Simulation summary

We ran LDA on a two-dimensional (2D) nanosheet of Ge2PBr (#31) (1-layer slab) and found that its hole conductivity effective mass (directional harmonic mean) is 0.621 m₀. We ran GGA-PBEsol on PbGe3 (#63) and found that its formation energy is 0.2 eV per atom. When the (11-20) Rb2PdC2 surface (#164) (film 10.7 angstroms in thickness) is calculated with r²SCAN, the mean nearest-neighbour distance is 2.089 Å, the film thickness measured between the outermost atomic centers is 8.251 Å and the separation of the closest pair of atoms is 1.265 Å. We ran MACE-MPA-0 (machine-learned potential) on a neutral vacant Sr site in cubic perovskite SrTiO3 (35-atom host supercell, chemical potentials taken from the elemental phases) and found that its ΔE_f is 7.9 eV. We ran RPBE+D3 on the (11-20) wurtzite CdTe surface (#186) (film 7.0 angstroms in thickness) and found that its conduction band minimum below the vacuum level is 3.6 eV. When CdTe (cubic, F-43m) is measured, the electron affinity is 4.28 eV. We ran GGA-PBE on the (11-20) TlAlSSe surface (#160) (film 7.3 angstroms in thickness) (remark: doubtful: it includes the strain energy of another functional's geometry) and found that its surface energy per unit area is -0.1 J/m^2. We ran GGA-PBE on ordered Ti0.5Zr0.5C (#123) and found that its volume is 12 A^3/atom. When the (11-20) surface of WC-type NbN (P-6m2) (5.9 Å film) is calculated with GGA-PBE (remark: doubtful: it includes the strain energy of another functional's geometry), the surface energy per unit area is 2.9 J/m^2.